formula  symmetry  case  method  remark  result
tetragonal rutile vanadium dioxide  -  lanthanum substitutional on vanadium, 1/8 substitution  hybrid DFT (HSE06)  -  near-Fermi-level density of states (DOS, window half-width ≈ 0.4 eV) 0.000 states/eV per atom; net magnetic moment of the simulation cell (spin only) 6 μB; largest single-site spin moment (m_max) 1.631 μB
Nb3Si2  P4/mbm  Sb substituting for Si, 1 in 12  AM05  -  near-Fermi-level density of states (DOS, window half-width ≈ 0.4 eV) 0.620 states/eV per atom
Ga2AuMg2  C2/m  copper substitutional on gold, 1/6 substitution  HSEsol  -  near-Fermi-level density of states (DOS, window half-width ≈ 0.4 eV) 0.262 states/eV per atom
NbRu3Ge2  P4/mmm  neutral Ge vacancy, 24-atom cell  HLE17  -  near-Fermi-level density of states (DOS, window half-width ≈ 0.4 eV) 0.662 states/eV per atom
GaAuZr4  P4/mcc  neutral zirconium-on-gold antisite, calculated in a cell of 24 atoms  hybrid DFT (HSE06)  -  near-Fermi-level density of states (DOS, window half-width ≈ 0.4 eV) 0.902 states/eV per atom
Ag10In3SnSb2  Pm  neutral O interstitial, 32-atom cell  OFR2  -  near-Fermi-level density of states (DOS, window half-width ≈ 0.4 eV) 0.304 states/eV per atom
ordered Sn0.125Ge0.875  Pm  -  DFT (PBEsol)  -  near-Fermi-level density of states (DOS, window half-width ≈ 0.4 eV) 0.088 states/eV per atom
ZrTi3N4  I4/mmm  B substituting for N (next to 4 Ti and 2 Zr), 1 in 16  HSEsol  -  near-Fermi-level density of states (DOS, window half-width ≈ 0.4 eV) 0.273 states/eV per atom
Ni2CoTiSi2  P21/m  neutral missing nickel atom (4-fold site), calculated in a cell of 24 atoms  DFT (r2SCAN)  -  near-Fermi-level density of states (DOS, window half-width ≈ 0.4 eV) 0.646 states/eV per atom
ZnNiPd2Sc4  R-3m  silver substitutional on zinc, 1/4 substitution  DFT (PBEsol)  -  near-Fermi-level density of states (DOS, window half-width ≈ 0.4 eV) 0.746 states/eV per atom
NbMo7  R-3m  neutral Nb-on-Mo antisite (site 1 of 3), 32-atom cell  hybrid DFT (HSE06)  -  near-Fermi-level density of states (DOS, window half-width ≈ 0.4 eV) 0.398 states/eV per atom
Ga6Nb4TiHf  C2/m  -  r²SCAN+SOC  -  near-Fermi-level density of states (DOS, window half-width ≈ 0.4 eV) 0.441 states/eV per atom
GaIr4La2Si3  P-4m2  neutral gallium-on-silicon antisite (5-fold site), calculated in a cell of 30 atoms  r²SCAN+SOC  -  near-Fermi-level density of states (DOS, window half-width ≈ 0.4 eV) 0.502 states/eV per atom
Al5Ag  P4/mmm  -  AM05  -  near-Fermi-level density of states (DOS, window half-width ≈ 0.4 eV) 0.370 states/eV per atom
AuTi4C2As  P-6m2  neutral missing carbon atom, calculated in a cell of 32 atoms  hybrid DFT (HSE06)  -  near-Fermi-level density of states (DOS, window half-width ≈ 0.4 eV) 0.505 states/eV per atom
hexagonal CoMnGe  -  iridium substitutional on cobalt, 1/12 substitution  DFT (r2SCAN)  -  near-Fermi-level density of states (DOS, window half-width ≈ 0.4 eV) 0.461 states/eV per atom; DOS spin polarization near EF -7.87 %; net magnetic moment of the simulation cell (spin only) 51.82 μB; largest single-site spin moment (m_max) 3.693 μB
Bi2Ni3Se2  C2/m  palladium substitutional on nickel (site 1 of 3), 1/12 substitution  hybrid DFT (HSE06)  -  near-Fermi-level density of states (DOS, window half-width ≈ 0.4 eV) 0.231 states/eV per atom
TiW2  Fd-3m  -  DFT (LDA)  -  near-Fermi-level density of states (DOS, window half-width ≈ 0.4 eV) 0.550 states/eV per atom
GaAuCa2  Fm-3m  -  DFT (r2SCAN)  -  near-Fermi-level density of states (DOS, window half-width ≈ 0.4 eV) 0.544 states/eV per atom
InCuPt2  I4/mmm  -  hybrid DFT (HSE06)  -  near-Fermi-level density of states (DOS, window half-width ≈ 0.4 eV) 0.232 states/eV per atom
Ta2ScBa3O9  P-3m1  neutral interstitial oxygen, calculated in a cell of 30 atoms  DFT (PBEsol)  -  near-Fermi-level density of states (DOS, window half-width ≈ 0.4 eV) 0.000 states/eV per atom
silver(II) sulfate  P-1  -  HISS  -  near-Fermi-level density of states (DOS, window half-width ≈ 0.4 eV) 0.278 states/eV per atom
GaCoIrSc  F-43m  zirconium substitutional on scandium, 1/8 substitution  r²SCAN+rVV10  -  near-Fermi-level density of states (DOS, window half-width ≈ 0.4 eV) 0.373 states/eV per atom; largest single-site spin moment (m_max) 0.906 μB
NiAs-type NiTe  P63/mmc  -  HISS  -  near-Fermi-level density of states (DOS, window half-width ≈ 0.4 eV) 0.454 states/eV per atom
PdLaGeN  P4/nmm  -  r²SCAN+rVV10  -  near-Fermi-level density of states (DOS, window half-width ≈ 0.4 eV) 0.359 states/eV per atom
Y8SiAs4S3  R-3m  neutral sulfur-on-arsenic antisite (site 1 of 2), calculated in a cell of 32 atoms  hybrid DFT (HSE06)  -  near-Fermi-level density of states (DOS, window half-width ≈ 0.4 eV) 0.227 states/eV per atom
Pt6Ge3Si  C2/m  neutral Pt vacancy (next to 3 Ge, 4 Pt and 2 Si), 30-atom cell  hybrid DFT (HSE06)  -  near-Fermi-level density of states (DOS, window half-width ≈ 0.4 eV) 0.282 states/eV per atom
CaSr4B3N6  Im-3m  oxygen substitutional on nitrogen, 1/12 substitution  MS-B86bl  -  near-Fermi-level density of states (DOS, window half-width ≈ 0.4 eV) 0.129 states/eV per atom
PtV2Mn3C2  Cm  -  AM05  doubtful  near-Fermi-level density of states (DOS, window half-width ≈ 0.4 eV) 0.867 states/eV per atom; DOS spin polarization near EF 5.08 %; largest single-site spin moment (m_max) 1.814 μB
Rh3Ca4H12  Im-3m  -  hybrid DFT (HSE06)  -  near-Fermi-level density of states (DOS, window half-width ≈ 0.4 eV) 0.114 states/eV per atom
Ni3IrY2  R-3m  neutral nickel-on-yttrium antisite, calculated in a cell of 24 atoms  DFT (PBEsol)  -  near-Fermi-level density of states (DOS, window half-width ≈ 0.4 eV) 0.890 states/eV per atom
GaCu3Y2Ge4  C222  -  hybrid DFT (HSE06)  -  near-Fermi-level density of states (DOS, window half-width ≈ 0.4 eV) 0.155 states/eV per atom